A 2D sheet of PbSnS2 [P21/c] (2 layers) was studied in evGW0@PBEsol, where its theoretical smallest direct gap equals 2.069 eV.

Within PET-OMat-S (machine-learned potential), the neutral P_Al defect (site 1 of 4) in In2Al4PSb5 [P1] (24-atom cell, from the pure elements) is found to have a defect formation energy of 1.52 eV.